DFT results

[B2GP-PLYP-D3(BJ)//ωB97X-D3(BJ)] gaseous MoCl2(CO)3, name: tricarbonyldichloromolybdenum (remark: a ground state's spin is unsure): electronic energy of the triplet relative to the singlet = 0.18 eV
[PBE0-D3(BJ)//ωB97X-D3(BJ)] gaseous ZrCl(NH2)2⁻, singlet, anion of: diamidochlorozirconium: electronic energy of the triplet relative to the singlet = 0.25 eV
[PBE0-D3(BJ)//ωB97X-D3(BJ)] gaseous IrH2F2⁻, singlet, anion of: difluorodihydridoiridium: electronic energy of the triplet relative to the singlet = 0.36 eV
[r2SCAN-D4//ωB97X-D3(BJ)] gaseous SbFBr⁻, singlet, anion of: bromofluoroantimony (remark: a ground state's spin is unsure): electronic energy of the triplet relative to the singlet = -0.08 eV
[B2GP-PLYP-D3(BJ)//ωB97X-D3(BJ)] gaseous ZrCl(OH)2⁻, singlet, anion of: chlorodihydroxozirconium: electronic energy of the triplet relative to the singlet = 0.61 eV
[ωB97M-V//ωB97X-D3(BJ)] gaseous Pd(hfac)⁻, singlet, anion of: (hexafluoroacetylacetonato)palladium: electronic energy of the triplet relative to the singlet = 0.55 eV
[ωB97M-V//ωB97X-D3(BJ)] gaseous IrCl(OH)⁺, singlet, cation of: chloro(hydroxo)iridium (remark: a ground state's spin is unsure; spin-contaminated): electronic energy of the triplet relative to the singlet = 0.03 eV, electronic energy of the quintet relative to the singlet = 0.04 eV
[ωB97M-V//ωB97X-D3(BJ)] gaseous HfCpMe, name: (cyclopentadienyl)(methyl)hafnium (remark: spin-contaminated): electronic energy of the triplet relative to the singlet = 0.27 eV